First-principles data

Crystal; Symmetry; Functional; Result
TlTaV2O8; Pnma, No. 62; DFT-r2SCAN; "m_e* along b 1.3 m_e; c-axis electron effective mass 3.1 m_e; m_e* along a 18 m_e"
ZrSnTe; I4/mmm, No. 139; DFT-r2SCAN; "abs. cross section per particle volume (small sphere in water, 400–700 nm) 11 μm²/μm³; abs. cross section per particle volume (small sphere in water, 700–1350 nm) 5.1 μm²/μm³"